crystal; symmetry; system; method; remark; result
a-SiC:H with 42 at.% H (modeled as Si40C44H60); -; reaction Si-Si + HBr → Si-Br + H-Si of one molecule with one Si-Si bond, at one 2.39 Å bond picked for a low transition state, for a low product and as typical, with the attacked Si bonded to 2 C and 2 Si, and the leaving Si to 1 H, 2 C and 1 Si at angles of 98°, 116° and 116° to the bond; PBE0-D3(BJ) on r2SCAN+rVV10 geometries; "the same calculation in r2SCAN+rVV10 missed its lab check on reaction energies; the glass is a bond-switching model"; ΔE_rxn (vs. free molecule + empty glass, negative = favourable) -0.50 eV
V_O + N near the interface of a-SiO2 on a-InGaZnO4 (model 2); -; 1.2 Å into the a-InGaZnO4 from interface 1; TASK; "one site in one model; shallow levels aren't counted; the defect moves or rebonds away from this site; includes a wider rearrangement of the stack; a more oxidized form may be more stable; its depth differs with its charge"; equilibrium trap charge state with E_F at E_v of a-InGaZnO4 5 e
amorphous HfO2 between TaN(001) electrodes with 4.8 more O per nm²; -; "Hf atom (bonded to 5 O at 2.01 to 2.07 Å; bonded to the added O; 2.8 Å into the amorphous HfO2 from the electrode's outer plane) at O on N's site (0.9 Å outside the electrode's outer plane) in a stack"; PBEsol ΔSCF on r2SCAN geometries; "atoms' shifts narrowly missed their lab check; one small model of the interface; the stack has a lower, rebuilt form; without the defect, a final state screened by an electron from the metal, up to 1 eV under the poorly screened one; a final state screened by an electron from the metal, up to 1 eV under the poorly screened one; the frozen core made Hf's shifts 21% too large in test molecules"; "change in the same atom's Hf 4f binding energy on introducing the defect -0.22 eV; Hf 4f ΔBE, initial-state part (with defect minus without, same atom) -0.39 eV; core-hole screening contribution to the Hf 4f shift with respect to the same atom in the absence of the defect 0.17 eV"
transition state in the aqueous cleavage of the Ge-Ge bond of GeH(GeH3)(OH)-GeH3 (a cluster model of germanium) by acid hydrolysis with H3O⁺; -; "3 further explicit waters, etchant at 1 mol/L, direct path with no adduct; at this point: Ge-O forms, Ge-Ge breaks and H transfer"; ωB97M-V/SMD//B3LYP-D4; -; "Wiberg index of the scissile Ge–Ge bond to the leaving group 0.12; IAO charge on the central Ge atom 0.97 e; IAO-derived partial atomic charge on the Ge being displaced -0.33 e; WBI(Ge–O, forming) 0.63"
gaseous Te(SH)2; -; name: bis(sulfanyl)tellurium; binary-encounter-Bethe (BEB) theory on G0W0 levels//ωB97X-D3(BJ); not checked against measurements; "10 eV total electron ionisation (EI) cross-section 0.441 Å²; 12 eV total electron ionisation (EI) cross-section 1.78 Å²; 15 eV total electron ionisation (EI) cross-section 4.24 Å²; 20 eV total electron ionisation (EI) cross-section 7.79 Å²; 30 eV total electron ionisation (EI) cross-section 12.0 Å²; 50 eV total electron ionisation (EI) cross-section 14.3 Å²"
Al(Me-amd)I adsorbed on Al-terminated Ni2Al3(10-11); -; Me-amd: N,N'-dimethylacetamidinate; RPBE//rev-vdW-DF2; the same calculation in rev-vdW-DF2 missed its lab check; formation energy (reference states: Al(s), CH4(g), NH3(g), HI(g), H2(g)) 2.39 eV
solid Fe(C11H11ClSi) (C11H11ClSi has SMILES C[Si](Cl)(c1ccc[cH-]1)c1ccc[cH-]1); -; molecular crystal, sp. gr. Cc, 2 formula units per primitive cell (half the conventional C-centred cell); rev-vdW-DF2; -; "density ρ 1.662 g/cm^3; unique-axis length 10.125 Å; lowest optic mode frequency at the Brillouin-zone centre 38 cm-1"
bare a-InGaZnO4; -; reaction TiCl4 → TiCl3* + Cl* (dissociative adsorption), periodic cell with a 1.16 nm² cross section; r2SCAN+rVV10; "one patch of a glass that a learned potential made; charges from the smooth valence density"; "net charge on the reacting Ga atom from Bader analysis of the transition state 1.86 e; net charge on the reacting O atom from Bader analysis of the transition state -1.20 e; net charge on the reacting Ti atom from Bader analysis of the transition state 2.17 e; net charge on the reacting Cl atom from Bader analysis of the transition state -0.63 e"
(10-14)-oriented MnCl2 surface; -; reaction Mn(OiPr)* + Cl* → Mn vacancy + MnCl(OiPr)(g) at a top Mn atom (originally bonded to 5 Cl), lateral cell area of 1.58 nm²; ωB97M-V//r2SCAN+rVV10; not checked against measurements; desorption energy (E_des) of the etch product 3.53 eV
Ta substituting for Si at the (131) twin boundary in C54 TiSi2; -; 1.37 solute atoms per nm², with a the shortest axis and c the longest; DFT (PBEsol); not checked against measurements; lowest segregation energy relative to the same kind of site in bulk TiSi2 (negative if bound) -0.99 eV
HF-modified monoclinic HfO2(-111) (1.5 HF/nm², starting from the bare surface); -; recoil ejection of F from the surface, fluorine at a depth of 0.07 Å from the slab's highest atom, attached through 1 F–Hf bond, recoiling perpendicularly outward, 0 K, 1.31 nm² cell; PBEsol on r2SCAN geometries; not checked against measurements; energy required to fully detach neutral F without re-optimisation of any atomic positions 7.51 eV
Pd2Al3; #164; freestanding 0.44 nm thick membrane with (10-10) surface orientation, made, 4 atomic layers, symmetric Al termination; PBEsol on rescaled r2SCAN geometries; -; Fermi-level DOS per atom 0.416 states/(eV atom)